DFT results

At the MS1 level, tetragonal Ti₂InGa (P4/mmm, No. 123) shows a formation energy of -0.43 eV/atom.
At the GGA-PBEsol level, orthorhombic Ti₂IrGe₅ (C222, No. 21) shows a formation energy of -0.37 eV/atom.
At the r²SCAN+rVV10 level, CoGeSi (F-43m) shows a formation energy of -0.19 eV/atom.
According to r²SCAN+SOC, tetragonal LaPt₂Cd₂ (I4/mmm, No. 139) (remark: doubtful: it includes the strain energy of another functional's geometry) has a formation energy of -0.76 eV/atom.